| Formula | Symmetry | System | Method | Remark | Result | expt. |
|---|---|---|---|---|---|---|
| InZnSr4 | P4/mmm, #123 | - | r2SCAN meta-GGA | - | volume 39.2 Å³/atom | - |
| CsK2Ag3Sb2 | R-3m | on the lattice of RbK2Ag3Sb2 | DFT (PBEsol) | doubtful | mean electronic relative permittivity 9.460; long-wavelength refractive index (mean over directions) 3.076 | - |
| Ir | - | -0.75% uniaxial strain along [111] | DFT (PBEsol) | - | resistivity times mean free path, ρλ (in the basal plane) 3.667 10⁻¹⁶ Ω m²; resistivity times mean free path, ρλ (along c) 3.761 10⁻¹⁶ Ω m²; energy relative to the unstrained cell 1.611 meV/atom; uniaxial stress, positive in tension -5.020 GPa | - |
| HgCaBr2 | R-3m, #166 | on the lattice of CaHgI2 | DFT (PBEsol) | without LO-TO splitting | highest zone-center phonon frequency 203 cm-1 | - |
| Ga3Y6Ca2Si | I4mm, #107 | - | r2SCAN meta-GGA | - | density of states within about 0.4 eV of the Fermi level 0.776 states/eV per atom | - |
| ordered SnSb1.5As1.5 | Fmm2, #42 | - | r2SCAN+SOC | - | volume 26.9 Å³/atom | - |
| ordered Ca2SnSe0.5S3.5 | Pm, #6 | - | HSE06 hybrid DFT | - | computed band gap 1.57 eV | - |
| TlLaO3 | P6_3/mmc, #194 | on the lattice of LaInO3 | r2SCAN meta-GGA | - | lowest optical phonon at the zone centre (negative if imaginary) -46.50 cm⁻¹; mean electronic relative permittivity 4.852; long-wavelength refractive index (mean over directions) 2.203; birefringence (extraordinary less ordinary index) -0.010 | - |
| GaSeI | C2/m | - | rVV10 | - | volume 31.9 Å³/atom | - |
| Be3PbTeSSe2 | Cm, #8 | - | WC | - | computed smallest direct gap 2.008 eV | - |
| CeAg2Cd | Fm-3m | on the lattice of CeAg2In | r2SCAN meta-GGA | - | density of states within about 0.2 eV of the Fermi level 0.995 states/eV per atom; mean Fermi velocity 3.683 10⁵ m/s; spin polarisation near the Fermi level 9.02 %; largest spin moment on one atom 1.053 μB | - |
| NiLa | R-3m, #166 | - | HSE06 hybrid DFT | - | computed band gap 0.00 eV | NiLa (Cmcm): band gap 0 eV (a metal, no gap) |